* As2Se3 (space group C2/m), +1% uniaxial strain along [001]: CHGNet 0.3.0+D3(BJ) (machine-learned potential) (remark: doubtful: it relaxed to a cell whose proportions differ from the given one's by over 8%) energy relative to the unstrained structure 0.089 meV per atom, applied uniaxial stress (σ > 0 for tension) 0.077 GPa
* ZnSiN2 (space group P3m1), -1% strain applied along the [0001] axis: PBEsol energy relative to the unstrained structure 1.244 meV per atom, applied uniaxial stress (σ > 0 for tension) -3.693 GPa
* monoclinic Cr3Se4, +0.8% strain applied along the [010] axis: PET-OMat-S (machine-learned potential) energy relative to the unstrained structure 0.365 meV per atom, applied uniaxial stress (σ > 0 for tension) 0.696 GPa
* ScZnAlO4 (space group R3m), (0001)-plane biaxial strain: -1%: rigid-ion Morse (force field) energy relative to the unstrained structure 2.061 meV per atom, average in-plane stress (σxx + σyy)/2 (tensile > 0) -3.163 GPa
* Zn7S4Se3 (space group R3m), +2.4% biaxial strain in the (0001) plane, other dimensions held: PBEsol energy relative to the unstrained structure 11.50 meV per atom, average in-plane stress (σxx + σyy)/2 (tensile > 0) 3.742 GPa
* ZrTi3O8 (space group Cm), +2% strain applied along the [100] axis: PW91 energy relative to the unstrained structure 1.395 meV per atom, applied uniaxial stress (σ > 0 for tension) 1.785 GPa
* antiferrodistortive SrTiO3, (001)-plane biaxial strain: -3%: MACE-MPA-0+D3(BJ) (machine-learned potential) energy relative to the unstrained structure 21.96 meV per atom, average in-plane stress (σxx + σyy)/2 (tensile > 0) -10.10 GPa
* Ag2GaAlO4 (space group P-6m2), (10-10)-plane biaxial strain: -0.8%: PBE energy relative to the unstrained structure 1.794 meV per atom, average in-plane stress (σxx + σyy)/2 (tensile > 0) -2.935 GPa
* alpha-Zr (space group P63/mmc), +2% strain applied along the [11-20] axis: PET-OMat-S (machine-learned potential) energy relative to the unstrained structure 2.010 meV per atom, applied uniaxial stress (σ > 0 for tension) 1.266 GPa
* HfVS4 (space group P-6m2), (0001) plane strained biaxially by +1.6%, remaining dimensions unchanged: PBE+D3(BJ) (remark: doubtful) energy relative to the unstrained structure 6.114 meV per atom
* ZB GaAs, -3% strain applied along the [001] axis: Tersoff (force field) energy relative to the unstrained structure 6.034 meV per atom, applied uniaxial stress (σ > 0 for tension) -2.772 GPa
* Ti3NiSi4 (space group Pm), +0.75% uniaxial strain along [001]: MACE-MPA-0 (machine-learned potential) energy relative to the unstrained structure 0.209 meV per atom, applied uniaxial stress (σ > 0 for tension) 0.651 GPa
* W3MoS8 (space group P-6m2), +1% strain applied along the [1-100] axis: PBE+D3(BJ) energy relative to the unstrained structure 1.248 meV per atom, applied uniaxial stress (σ > 0 for tension) 2.282 GPa
* La3Al3N2O6 (space group Cm), +2.4% strain applied along the [001] axis: PBEsol energy relative to the unstrained structure 4.172 meV per atom, applied uniaxial stress (σ > 0 for tension) 3.854 GPa
* W2MoO9 (space group Cmmm), +0.75% strain applied along the [010] axis: PBE energy relative to the unstrained structure 0.794 meV per atom, applied uniaxial stress (σ > 0 for tension) 2.498 GPa
* CdHgSe2 (space group P3m1), -2.4% strain applied along the [1-100] axis: Stillinger-Weber (force field) energy relative to the unstrained structure 3.423 meV per atom, applied uniaxial stress (σ > 0 for tension) -1.621 GPa
* β-Ag2Te (space group P21/c), -4.5% biaxial strain in the (010) plane, other dimensions held: r2SCAN energy relative to the unstrained structure 51.76 meV per atom, average in-plane stress (σxx + σyy)/2 (tensile > 0) -9.045 GPa
* Sr2HfZrO6 (space group P21/c), +0.8% biaxial strain in the (001) plane: PBE energy relative to the unstrained structure 1.416 meV per atom, average in-plane stress (σxx + σyy)/2 (tensile > 0) 2.250 GPa
* Cu2HgSnSe4 (space group I-4), (001)-plane biaxial strain: -1%: PBE energy relative to the unstrained structure 0.991 meV per atom, average in-plane stress (σxx + σyy)/2 (tensile > 0) -0.579 GPa
* HgZnSSe (space group R3m), +2% biaxial strain in the (0001) plane: PBE energy relative to the unstrained structure 4.614 meV per atom, average in-plane stress (σxx + σyy)/2 (tensile > 0) 1.620 GPa
* WSTe (space group R3m), (0001) plane strained biaxially by +1%, remaining dimensions unchanged: optB88-vdW energy relative to the unstrained structure 2.954 meV per atom, average in-plane stress (σxx + σyy)/2 (tensile > 0) 2.081 GPa
* beta-Co, -0.5% strain applied along the [110] axis: EAM (force field) energy relative to the unstrained structure 0.212 meV per atom, applied uniaxial stress (σ > 0 for tension) -1.214 GPa
* Fe2CoPd (space group P4/mmm), (001)-plane biaxial strain: -1.5%: PET-OMat-S (machine-learned potential) energy relative to the unstrained structure 1.987 meV per atom, average in-plane stress (σxx + σyy)/2 (tensile > 0) -1.578 GPa
* GeSi2O6 (space group C2), +1.2% uniaxial strain along [001]: PET-OMAD-S (machine-learned potential) energy relative to the unstrained structure 0.543 meV per atom, applied uniaxial stress (σ > 0 for tension) 1.075 GPa
* ZrSn3Se8 (space group P-3m1), (0001)-plane biaxial strain: +1.5%: rVV10 energy relative to the unstrained structure 3.788 meV per atom, average in-plane stress (σxx + σyy)/2 (tensile > 0) 1.469 GPa
* ScIn2YN4 (space group P3m1), (11-20)-plane biaxial strain: +3%: MACE-MPA-0+D3(BJ) (machine-learned potential) energy relative to the unstrained structure 13.32 meV per atom, average in-plane stress (σxx + σyy)/2 (tensile > 0) 4.725 GPa
* MnFePtNi (space group P4mm), (100) plane strained biaxially by +3%, remaining dimensions unchanged: MACE-MPA-0 (machine-learned potential) energy relative to the unstrained structure 30.39 meV per atom, average in-plane stress (σxx + σyy)/2 (tensile > 0) 11.21 GPa
* PbMg2SeTe2 (space group Imm2), -1% strain applied along the [010] axis: r2SCAN energy relative to the unstrained structure 0.237 meV per atom, applied uniaxial stress (σ > 0 for tension) -0.221 GPa
* NdMn2Si2 (space group I4/mmm), +1.5% strain applied along the [110] axis: MACE-MPA-0 (machine-learned potential) energy relative to the unstrained structure 1.883 meV per atom, applied uniaxial stress (σ > 0 for tension) 2.377 GPa
* HfPtS4 (space group P2/m), (001)-plane biaxial strain: -0.8%: PBEsol (remark: doubtful: it includes the strain energy of another functional's geometry) energy relative to the unstrained structure 1.472 meV per atom
* Hg6SeS2Te3 (space group P31m), (10-10)-plane biaxial strain: -0.75%: Stillinger-Weber (force field) energy relative to the unstrained structure 0.721 meV per atom, average in-plane stress (σxx + σyy)/2 (tensile > 0) -0.527 GPa
* Pb2ZrTiO6 (space group P4mm), -1% strain applied along the [110] axis: PBEsol energy relative to the unstrained structure 0.727 meV per atom, applied uniaxial stress (σ > 0 for tension) -1.684 GPa